DFT results

r2SCAN meta-GGA predicts that monoclinic K2PbZrTe4 (P2/m) has a lattice parameter a of 7.929 Å, a b-axis length of 4.431 Å and a cell parameter along the c axis of 8.448 Å.